First-principles data

[HSE06 hybrid DFT] Hf2Ta3VC6(100) surface in No. 12, 4.7 Å film (remark: doubtful: it includes the strain energy of another functional's geometry): surface energy γ = 3.83 J/m2